First-principles data

According to GGA-PBEsol, ScTa2AlC2 (P63/mmc) has a volume of 13.6 Å³ per atom.
At the GGA-PBEsol level, BaNa2SiO4 (I-42m, No. 121) shows a volume of 13.9 Å³ per atom.